Simulation summary

A phosphorus atom occupying a nitrogen lattice site (P_N) (site 5 of 5) in monoclinic Sc3In3Ga2N8 in C2/m, monoclinic (1 in every 24 substituted) was studied in DFT-r2SCAN, where its substitution energy equals 2.5 eV.
Within DFT-PBEsol, an iron atom occupying a tin lattice site (Fe_Sn) in ilmenite-type calcium stannate (1 in every 8 substituted) is found to have a net spin moment of the cell of 4 μB and a largest spin moment on one atom of 3.146 μB.